Calculated properties

Q: What does hybrid DFT (HSE06) give for the (V_Zn–V_O) defect complex in monoclinic InGaZnO4 (space group P2/m, No. 10) (ordered alloy phase)?
A: The association energy (isolated defects minus complex) for E_F at midgap is 1.97 eV and the association energy (isolated defects minus complex) for E_F at the CBM is 1.06 eV.

Q: What does DFT (r2SCAN) give for the (001) facet of orthorhombic Sr3Al2N4 (space group Pnna, No. 52) (outermost layer 2 Sr, subsurface Sr)?
A: The specific surface energy is 0.95 J m⁻².

Task: estimate the hybrid DFT (HSE06) result for the (001) facet of monoclinic Cu3V2O9(O2) (space group C2/m, No. 12) (outermost layer half a plane of O, subsurface 2 O, V and O, from the bulk band edges).
Answer: ionization energy 8.51 eV

Q: What does r²SCAN with HSE06 band edges give for H_i in trigonal BaNbSbO6 (space group P-31c, No. 163) (remark: further charges may be stable)?
A: The donor level (+1/0) above E_v is 3.55 eV and the donor ionization energy (+1/0) is 0.65 eV.

Q: What does r²SCAN with HSE06 band edges give for V_F in tetragonal CaCuSF (space group P4/nmm, No. 129)?
A: The unpaired electron number in the q = +1 state is 0.00 and the unpaired electron number in the q = 0 state is 1.

Task: estimate the hybrid DFT (HSE06) result for the (Ge_In–C_O) defect complex in bixbyite In2O3 (remark: the host may rearrange around C_O–Ge_In(+7); C_O–Ge_In(+7) may not be converged).
Answer: net spin magnetic moment m_s at defect charge +7 0 Bohr magnetons

Q: What does r²SCAN+U give for the (110) facet of monoclinic LiMn2O4 (space group C2/m, No. 12) (outermost layer Li, subsurface 3 O, from the bulk band edges)?
A: The ionization energy is 5.80 eV.

Task: estimate the r²SCAN with HSE06 band edges result for V_C in rhombohedral B4C (space group R-3m, No. 166) (Wyckoff position 3a (0, 0, 0)).
Answer: no-phonon line energy for hole trapping by the defect in charge state -1 1.59 eV, reorganization energy for hole capture by the q = -1 defect 0.16 eV, mean phonon energy ħω for hole capture at q = -1 81 meV, lower bound to the Huang-Rhys S factor for hole capture at a centre in charge state -1 2.0, classical barrier ΔE_b for non-radiative hole capture in the -1 charge state 3.16 eV and emission peak energy for radiative hole capture in charge state -1 1.43 eV